Computed values

Formula, Space group, Theory, Result
AgTiZr2N, P4/mmm, r²SCAN, elastic constant (C11) 305 GPa; elastic constant (C12) 72.3 GPa; elastic constant (C13) 90.0 GPa; elastic constant (C33) 309 GPa; elastic constant (C44) 69.4 GPa; elastic constant (C66) 71.6 GPa
SrGa2Bi, P21/m, r²SCAN+rVV10, elastic constant (C46) -1.7 GPa
C8H11FeO5, P2_1/m, r²SCAN+rVV10, elastic constant (C44) 11.6 GPa; elastic constant (C55) 12.2 GPa; elastic constant (C66) 7.1 GPa; elastic constant (C15) 0.6 GPa; elastic constant (C25) 0.1 GPa; elastic constant (C35) 8.7 GPa
In5CoCa, P4/mmm, r²SCAN, elastic constant (C11) 106 GPa; elastic constant (C12) 26.8 GPa; elastic constant (C13) 37.5 GPa; elastic constant (C33) 97.3 GPa; elastic constant (C44) 33.1 GPa; elastic constant (C66) 37.5 GPa